{"compound": "cadmium tin lead phosphide Cd2SnPbP4", "space_group": "I-4", "method": "PBEsol+D3", "mixing energy relative to CdSnP2 and CdPbP2 in the I-42d structure [meV per atom]": 0.493}